At the r2SCAN+rVV10 level, C3H5N2O4PZn (P21/c) shows an E(VB) − E(VB−1) of 0.00 eV.

At the r2SCAN+rVV10 level, orthorhombic BaLa2Te4 (Pnma, no. 62) shows an E(VB) − E(VB−1) of 0.02 eV.